Simulation summary

With PBEsol, we obtain for Ba2Nb2O7 (space group Cmc21) (lattice fixed to that of Sr2Nb2O7) a mean nearest-neighbor separation of 2.037 angstrom and a mean first-shell distance ⟨R⟩ for the Ba site of 2.750 angstrom.
Calculations on Au3Pd (space group Pmmn) (lattice fixed to that of Au3In) with PBE yield a mean nearest-neighbor separation of 2.951 angstrom and an avg. NN distance at the Pd site (12 neighbors) of 2.989 angstrom.
Calculations on sylvanite AuAgTe4 (-4.5% biaxial strain in (100), no Poisson relaxation) with PBEsol yield a mean nearest-neighbor separation of 2.785 angstrom, a shortest Ag–neighbor distance in the first coordination shell of 2.802 angstrom and a d_max from Ag to its first coordination shell of 2.821 angstrom.
Calculations on Ti3Hg (space group Pm-3n) (lattice fixed to that of Ti3Ir) with r²SCAN yield a mean nearest-neighbor separation of 2.574 angstrom and an avg. NN distance at the Hg site (12 neighbors) of 2.795 angstrom.
With PBE, we obtain for CdGeNSb (space group P3m1) (on the lattice of CdTiNSb) a mean nearest-neighbor separation of 2.196 angstrom and a mean first-shell distance ⟨R⟩ for the Ge site of 1.836 angstrom.
With PBEsol, we obtain for TaNb3S8 (space group P2/m) (+1.5% biaxial strain in (001), no Poisson relaxation) a mean nearest-neighbor separation of 2.428 angstrom, a shortest Nb–neighbor distance in the first coordination shell of 2.429 angstrom and a d_max from Nb to its first coordination shell of 2.539 angstrom.
Calculations on an ultrathin sheet of BiVBr6 (uniaxially strained by +3% along a shortest lattice vector) with PBE yield a mean nearest-neighbor separation of 2.602 angstrom, a vertical distance between the top and bottom atoms of 3.045 angstrom, a shortest Bi–neighbor distance in the first coordination shell of 2.872 angstrom, a d_max from Bi to its first coordination shell of 2.903 angstrom and an in-plane transverse strain of -1.453 %.
With PBE, we obtain for Co10NiCu (space group P3m1) (+1.6% biaxial strain in (0001), no Poisson relaxation) a mean nearest-neighbor separation of 2.478 angstrom, a shortest Ni–neighbor distance in the first coordination shell of 2.510 angstrom and a d_max from Ni to its first coordination shell of 2.542 angstrom.
With PBE, we obtain for CoAl5 (space group P2/m) (+2% biaxial strain in (001), no Poisson relaxation) a mean nearest-neighbor separation of 2.627 angstrom, a shortest Co–neighbor distance in the first coordination shell of 2.568 angstrom and a d_max from Co to its first coordination shell of 2.895 angstrom.
With PBEsol, we obtain for iron palladium (FePd) (space group P63/mmc) (applied [1-100]–[0001] shear of +1.8%) a mean nearest-neighbor separation of 2.621 angstrom, a shortest Pd–neighbor distance in the first coordination shell of 2.618 angstrom and a d_max from Pd to its first coordination shell of 2.669 angstrom.
Calculations on CoPtNi2Si4 (space group Pm) (+2% uniaxial strain along [001], other dimensions held) with r²SCAN yield a mean nearest-neighbor separation of 2.307 angstrom, a shortest Ni–neighbor distance in the first coordination shell of 2.252 angstrom and a d_max from Ni to its first coordination shell of 2.834 angstrom.
Calculations on hafnium silicate (HfSiO4) (space group F-43m) (lattice fixed to that of TiSiO4) with PBE yield a mean nearest-neighbor separation of 1.625 angstrom and an avg. NN distance at the Hf site (4 neighbors) of 1.866 angstrom.